Within PBEsol on HSE06 geometries, the Vac$_{\mathrm{Al}}$–Ge$_{\mathrm{Al}}$ complex in AlN (charge 0, spin 1, about C1 symmetry, nucleus: N with 3 Al at 1.87 to 1.88 Å, with the most spin) is found to have an isotropic part of the nitrogen-14 hyperfine tensor of 10.6 MHz, an axial part b of the ¹⁴N hyperfine interaction (A∥ = a$_{iso}$ + 2b) of 14.9 MHz, a ¹⁴N nuclear quadrupole coupling constant of 4.22 MHz and a spin density integrated over the atom's Voronoi cell of 0.662 electrons.
Within RPBE ΔSCF on r2SCAN+rVV10 geometries, an O atom (in Cl4MoO; bonded to Mo, and to Ta of the surface) of reacted MoOCl4 (split into Cl4Mo (on N and Ta) and O (on Ta)) on adsorbate-free cubic-phase TaN(100) with structural distortion (coverage 0.65 × 10¹⁴ cm⁻²) (remark: not checked against measurements; the thin slab distorts; the surface is metastable, as it has a lower form; the slab is probably too thin, so it may be 0.4 eV off; other products may be lower) is found to have an O 1s BE shift (after adding the work function of the surface without adsorbates, reference: O attached to Mo in MoOCl$_{4}$ vapor) of -5.50 eV.